Computed values

According to optB88-vdW, LaLiH2F2 (space group R3m) has a cell volume per atom of 12.4 A^3/atom.
At the GGA-PBE level, ordered Mg0.25Cd0.5Hg0.25Se (space group Pmm2) shows a lowest zone-center optical phonon frequency (negative if imaginary) of 27.07 1/cm.
At the r²SCAN level, anatase TiO2 (space group I41/amd) (-3% biaxial strain in the (100) plane) shows a directionally averaged hole effective mass (harmonic mean) of 1.426 m0, an energy relative to the unstrained structure of 22.69 meV atom⁻¹ and a direction-averaged in-plane stress σip (positive for tension) of -11.50 GPa. When unstrained TiO2 (anatase, I41/amd) is measured, the hole mass is 0.8 m_e.
According to GGA-PBEsol, CrNiBAs (space group Pm) (at 6 GPa) has a calculated band-gap energy of 0.00 eV.